{"formula": "ZrTaV10", "sg": "C2/m", "xc": "MACE-MPA-0 (machine-learned potential)", "wavenumber of the lowest-lying optical phonon at the Brillouin zone centre (negative if imaginary) [1/cm]": 83.91}
{"formula": "magnesium silver tin telluride (MgAg2SnTe4)", "sg": "I-4, No. 82", "case": "under uniaxial strain of -1.2% in the [100] direction", "xc": "DFT-HSE06", "wavenumber of the lowest-lying optical phonon at the Brillouin zone centre (negative if imaginary) [1/cm]": 30.79}
{"formula": "Pb2SnS2Te", "sg": "P3m1, No. 156", "xc": "PET-MAD-S 1.6 (machine-learned potential)", "wavenumber of the lowest-lying optical phonon at the Brillouin zone centre (negative if imaginary) [1/cm]": 29.27}
{"formula": "Ta-Mo-Pt compound TaMo2Pt", "sg": "Ama2, No. 40", "xc": "PET-MAD-S 1.6 (machine-learned potential)", "wavenumber of the lowest-lying optical phonon at the Brillouin zone centre (negative if imaginary) [1/cm]": 65.12}
{"formula": "GeSi3C3Sn", "sg": "Pm", "xc": "PET-OMAD-S (machine-learned potential)", "wavenumber of the lowest-lying optical phonon at the Brillouin zone centre (negative if imaginary) [1/cm]": 98.12}
{"formula": "PbSiGe6", "sg": "I-4", "case": "+1% biaxial strain in the (001) plane", "xc": "GFN1-xTB (tight binding)", "wavenumber of the lowest-lying optical phonon at the Brillouin zone centre (negative if imaginary) [1/cm]": 50.84}
{"formula": "La-Pd-Ga compound LaPd2Ga", "sg": "P63/mmc, No. 194", "xc": "MACE-MPA-0 (machine-learned potential)", "wavenumber of the lowest-lying optical phonon at the Brillouin zone centre (negative if imaginary) [1/cm]": 49.27}
{"formula": "GaAl2As3", "sg": "Pmn21", "xc": "PET-OMat-S (machine-learned potential)", "wavenumber of the lowest-lying optical phonon at the Brillouin zone centre (negative if imaginary) [1/cm]": 60.24, "mean κ_lat (T = 300 K) [W/(m K)]": 29.95, "average lattice thermal conductivity of the isotopically pure crystal at room temperature [W/(m K)]": 30.20}
{"formula": "ordered Ge0.6Si0.4", "sg": "R-3m, No. 166", "xc": "Tersoff (force field)", "wavenumber of the lowest-lying optical phonon at the Brillouin zone centre (negative if imaginary) [1/cm]": 69.44}
{"formula": "niobium nitride (Nb4N3)", "sg": "R-3m, No. 166", "xc": "DFT-PBEsol", "wavenumber of the lowest-lying optical phonon at the Brillouin zone centre (negative if imaginary) [1/cm]": 96.33}
{"formula": "ordered Zn0.75Hg0.25S0.75Te0.25", "sg": "Pmm2, No. 25", "case": "at the lattice parameters of Cd3HgS3Te", "xc": "PET-MAD-S 1.6 (machine-learned potential)", "wavenumber of the lowest-lying optical phonon at the Brillouin zone centre (negative if imaginary) [1/cm]": 13.14}
{"formula": "scandium cobalt aluminum germanide (Sc3CoAl3Ge2)", "sg": "P-62m, No. 189", "xc": "MACE-MPA-0 (machine-learned potential)", "wavenumber of the lowest-lying optical phonon at the Brillouin zone centre (negative if imaginary) [1/cm]": 139.3}
{"formula": "ordered Mg0.4Zn0.6S0.2Se0.8", "sg": "R3m, No. 160", "case": "(10-10)-plane biaxial strain: +1.6%, cell clamped out of plane", "xc": "DFT-HSE06", "wavenumber of the lowest-lying optical phonon at the Brillouin zone centre (negative if imaginary) [1/cm]": 38.34}
{"formula": "MgCdZnTeO6", "sg": "R3, No. 146", "xc": "r2SCAN+D3(BJ)-ATM", "wavenumber of the lowest-lying optical phonon at the Brillouin zone centre (negative if imaginary) [1/cm]": 115.9, "average ε_∞": 3.836, "directionally averaged long-wavelength refractive index": 1.958, "birefringence (n_e − n_o)": -0.058}
{"formula": "indium monoselenide", "sg": "C2/m, No. 12", "case": "under uniaxial strain of -4.5% in the [001] direction", "xc": "r2SCAN+D3(BJ)", "remark": "doubtful: it relaxed to a cell whose proportions differ from the given one's by over 8%", "wavenumber of the lowest-lying optical phonon at the Brillouin zone centre (negative if imaginary) [1/cm]": 57.99}
{"formula": "ordered HgS0.2Te0.8", "sg": "Imm2, No. 44", "xc": "DFT-r2SCAN", "wavenumber of the lowest-lying optical phonon at the Brillouin zone centre (negative if imaginary) [1/cm]": 14.79}
{"formula": "Ta-W-Cu compound TaWCu2", "sg": "Pm, No. 6", "xc": "DFT-r2SCAN", "wavenumber of the lowest-lying optical phonon at the Brillouin zone centre (negative if imaginary) [1/cm]": 74.19}
{"formula": "Ta4Mo", "sg": "I4/m", "xc": "PET-OMAD-S (machine-learned potential)", "wavenumber of the lowest-lying optical phonon at the Brillouin zone centre (negative if imaginary) [1/cm]": 103.2}
{"formula": "yttrium scandium gallium nitride (YSc3GaN5)", "sg": "R3m, No. 160", "xc": "PET-OMat-S (machine-learned potential)", "wavenumber of the lowest-lying optical phonon at the Brillouin zone centre (negative if imaginary) [1/cm]": 71.03, "mean κ_lat (T = 300 K) [W/(m K)]": 4.865, "phonon thermal conductivity κ_ph in the plane normal to c at room temperature [W/(m K)]": 5.885, "lattice thermal conductivity κ_L along c at room temperature [W/(m K)]": 2.827, "average lattice thermal conductivity of the isotopically pure crystal at room temperature [W/(m K)]": 4.872}
{"formula": "nickel monoaluminide", "sg": "Pmmn, No. 59", "xc": "DFT-r2SCAN", "wavenumber of the lowest-lying optical phonon at the Brillouin zone centre (negative if imaginary) [1/cm]": 109.0}
{"formula": "RuCuZnSn", "sg": "F-43m", "xc": "DFT-PBEsol", "remark": "doubtful: differences from other cells or methods may come from unequal k-meshes, smearings or other settings", "wavenumber of the lowest-lying optical phonon at the Brillouin zone centre (negative if imaginary) [1/cm]": 118.7}
{"formula": "LuCuSi", "sg": "P63mc", "case": "+3% biaxial strain in the (0001) plane, other dimensions held", "xc": "DFT-HSE06", "wavenumber of the lowest-lying optical phonon at the Brillouin zone centre (negative if imaginary) [1/cm]": 90.94}
{"formula": "Rh-In compound RhIn2", "sg": "Cmc21, No. 36", "case": "under uniaxial strain of -3% in the [001] direction", "xc": "DFT-PBEsol", "wavenumber of the lowest-lying optical phonon at the Brillouin zone centre (negative if imaginary) [1/cm]": 25.65}
{"formula": "Ti-Nb-Al compound Ti3NbAl4", "sg": "C2, No. 5", "xc": "DFT-PBEsol", "wavenumber of the lowest-lying optical phonon at the Brillouin zone centre (negative if imaginary) [1/cm]": 117.5}
{"formula": "ordered Ba0.5Sr0.5SnN2", "sg": "I-4, No. 82", "case": "under uniaxial strain of -0.5% in the [110] direction", "xc": "DFT-r2SCAN", "wavenumber of the lowest-lying optical phonon at the Brillouin zone centre (negative if imaginary) [1/cm]": 105.4, "average ε_∞": 6.053, "directionally averaged long-wavelength refractive index": 2.460}
{"formula": "Ga2InB2P5", "sg": "Cm", "xc": "DFT-PBEsol", "wavenumber of the lowest-lying optical phonon at the Brillouin zone centre (negative if imaginary) [1/cm]": 61.22}
{"formula": "Y-Cu-Ag-Sn compound Y2CuAgSn", "sg": "Amm2, No. 38", "case": "external pressure of 4 GPa", "xc": "DFT-r2SCAN", "wavenumber of the lowest-lying optical phonon at the Brillouin zone centre (negative if imaginary) [1/cm]": 79.27}
{"formula": "calcium disulfide", "sg": "Immm, No. 71", "xc": "DFT-PBEsol", "wavenumber of the lowest-lying optical phonon at the Brillouin zone centre (negative if imaginary) [1/cm]": 120.5}
{"formula": "Ti2Mo2C3", "sg": "C2/m", "case": "+2.25% biaxial strain in the (001) plane", "xc": "DFT-HSE06", "wavenumber of the lowest-lying optical phonon at the Brillouin zone centre (negative if imaginary) [1/cm]": 181.8}
{"formula": "HgCd3S3Se", "sg": "R3m", "xc": "BEEF-vdW", "wavenumber of the lowest-lying optical phonon at the Brillouin zone centre (negative if imaginary) [1/cm]": 19.93}
{"formula": "MgPdO3", "sg": "R-3", "xc": "PET-OMat-S (machine-learned potential)", "wavenumber of the lowest-lying optical phonon at the Brillouin zone centre (negative if imaginary) [1/cm]": 221.4, "mean κ_lat (T = 300 K) [W/(m K)]": 18.23, "phonon thermal conductivity κ_ph in the plane normal to c at room temperature [W/(m K)]": 20.66, "lattice thermal conductivity κ_L along c at room temperature [W/(m K)]": 13.36, "average lattice thermal conductivity of the isotopically pure crystal at room temperature [W/(m K)]": 18.70}
{"formula": "scandium titanium phosphide (ScTiP2)", "sg": "R-3m, No. 166", "case": "external pressure of 20 GPa", "xc": "DFT-PBEsol", "wavenumber of the lowest-lying optical phonon at the Brillouin zone centre (negative if imaginary) [1/cm]": 265.4}